First-principles data

Compound, Case, Functional, Remark, Result
α-quartz SiO2(0001) with a surface F density of 9.7 nm⁻², "etch step (*O)2SiF2 + H2O(g) → (*O)SiF2(OH) + *OH (H2O breaking the Si-O back bond), cell area 1.44 nm²", RPBE//r²SCAN+rVV10, not checked against measurements, adsorption energy of the pre-reaction complex (negative if exothermic) 0.02 eV; reaction energy ΔE_r (product relative to isolated reactants) 0.19 eV
"mono-H-terminated Si(111), one H per top-layer Si", "etch step (*Si)3SiCl + HCl(g) → (*Si)2SiCl2 + *SiH (HCl breaking the Si-Si back bond), 1.15 nm² supercell", ωB97M-V//r²SCAN+rVV10, not checked against measurements, adsorption energy of the unreacted molecule (negative = exothermic) -0.18 eV